Computed values

Mg₂LiGaS₄ (#121) was studied in PBEsol, where its conduction-band effective mass equals 0.29 m_e.
Within vdW-DF-cx, Rb₂ThSnS₄ (#10) is found to have a conduction-band effective mass of 0.86 m_e.